B2 PdIn (biaxially strained by +1.2% in the (110) plane) was studied in optB86b-vdW, where its electronic density of states near the Fermi level (within about 0.2 eV) equals 0.380 states/eV per atom, its average vF equals 9.324 10⁵ m/s, its E(ε) − E(0) equals 2.041 meV atom⁻¹ and its mean in-plane normal stress in the tension-positive convention equals 1.742 GPa.
Ta2CrSi2C5 (P3m1) was studied in PET-OMat-S (machine-learned potential), where its formation energy per atom equals 0.11 eV per atom.
Within r²SCAN, CaMg5AlGa (C2/c) is found to have a bulk elastic modulus of 41 GPa.
SnGe3Si10 (R3m, No. 160) was studied in PET-OMat-S (machine-learned potential), where its average volume per atom equals 22.0 Å³/atom.